Calculated properties

1. Al$_2$CoTa (P4/mmm): r²SCAN states at the Fermi level per eV per atom of its element (Ta 5d) 0.81, states at the Fermi level per eV per atom of its element (Co 3d) 0.52, states at the Fermi level per eV per atom of its element (Al 3p) 0.13
2. Sr3Rh3As2 (Pnma): r²SCAN states at the Fermi level per eV per atom of its element (Sr 4d) 0.26, states at the Fermi level per eV per atom of its element (Rh 4d) 0.38, states at the Fermi level per eV per atom of its element (As 4s) 0.022, states at the Fermi level per eV per atom of its element (As 4p) 0.23
3. AlPdY$_2$ (P4/mmm): r²SCAN states at the Fermi level per eV per atom of its element (Y 4d) 0.55, states at the Fermi level per eV per atom of its element (Pd 4d) 0.20, states at the Fermi level per eV per atom of its element (Al 3p) 0.41
4. Hf3Fe2Pd (P4/mmm): r²SCAN states at the Fermi level per eV per atom of its element (Hf 5d) 0.46, states at the Fermi level per eV per atom of its element (Fe 3d) 0.38, states at the Fermi level per eV per atom of its element (Pd 4d) 0.19
5. PdTe$_2$ (palladium ditelluride) (Cmc2$_1$): r2SCAN+rVV10 states at the Fermi level per eV per atom of its element (Pd 4d) 0.30, states at the Fermi level per eV per atom of its element (Te 5s) 0.027, states at the Fermi level per eV per atom of its element (Te 5p) 0.47
6. Au$_4$Ba (I4/mmm): r²SCAN states at the Fermi level per eV per atom of its element (Ba 5d) 0.19, states at the Fermi level per eV per atom of its element (Au 5d) 0.042
7. BaSrPd2P2 (P-3m1, #164): r²SCAN states at the Fermi level per eV per atom of its element (Ba 5d) 0.21, states at the Fermi level per eV per atom of its element (Sr 4d) 0.23, states at the Fermi level per eV per atom of its element (Pd 4d) 0.46, states at the Fermi level per eV per atom of its element (P 3p) 0.73
8. Rh$_3$La$_5$ (P-1): r²SCAN states at the Fermi level per eV per atom of its element (La 5d) 0.77, states at the Fermi level per eV per atom of its element (La 4f) 0.069, states at the Fermi level per eV per atom of its element (Rh 4d) 0.17
9. Y3MgIn2 (P4/mmm): r²SCAN states at the Fermi level per eV per atom of its element (Y 4d) 0.88, states at the Fermi level per eV per atom of its element (In 5s) 0.024, states at the Fermi level per eV per atom of its element (In 5p) 0.20
10. Sn$_4$AgIr$_3$Sr$_2$ (P-4m2): r²SCAN states at the Fermi level per eV per atom of its element (Sr 4d) 0.52, states at the Fermi level per eV per atom of its element (Ir 5d) 0.71, states at the Fermi level per eV per atom of its element (Ag 4d) 0.072, states at the Fermi level per eV per atom of its element (Sn 5s) 0.050, states at the Fermi level per eV per atom of its element (Sn 5p) 0.48
11. Bi$_2$AgRh$_2$Mg$_5$ (P4/mbm): r²SCAN states at the Fermi level per eV per atom of its element (Rh 4d) 0.39, states at the Fermi level per eV per atom of its element (Ag 4d) 0.023, states at the Fermi level per eV per atom of its element (Bi 6s) 0.031, states at the Fermi level per eV per atom of its element (Bi 6p) 0.48
12. GaBaF$_6$ (R-3m): r²SCAN states at the Fermi level per eV per atom of its element (Ba 5d) 0.010, states at the Fermi level per eV per atom of its element (Ga 4s) 0.00, states at the Fermi level per eV per atom of its element (Ga 4p) 0.006, states at the Fermi level per eV per atom of its element (F 2p) 0.75
13. Zn$_6$YSr$_5$ (Cmmm): r²SCAN states at the Fermi level per eV per atom of its element (Sr 4d) 0.72, states at the Fermi level per eV per atom of its element (Y 4d) 1.04, states at the Fermi level per eV per atom of its element (Zn 3d) 0.005
14. AlIr$_2$NbLa (I-4m2): r²SCAN states at the Fermi level per eV per atom of its element (La 5d) 1.11, states at the Fermi level per eV per atom of its element (La 4f) 0.17, states at the Fermi level per eV per atom of its element (Nb 4d) 1.85, states at the Fermi level per eV per atom of its element (Ir 5d) 0.66, states at the Fermi level per eV per atom of its element (Al 3p) 0.77
15. Ga$_8$Ir$_2$Rh (C2/m): r²SCAN states at the Fermi level per eV per atom of its element (Rh 4d) 0.34, states at the Fermi level per eV per atom of its element (Ir 5d) 0.26, states at the Fermi level per eV per atom of its element (Ga 4s) 0.052, states at the Fermi level per eV per atom of its element (Ga 4p) 0.15
16. Pt2GaSn (P-6m2): r²SCAN states at the Fermi level per eV per atom of its element (Pt 5d) 0.19, states at the Fermi level per eV per atom of its element (Ga 4s) 0.067, states at the Fermi level per eV per atom of its element (Ga 4p) 0.33, states at the Fermi level per eV per atom of its element (Sn 5s) 0.065, states at the Fermi level per eV per atom of its element (Sn 5p) 0.39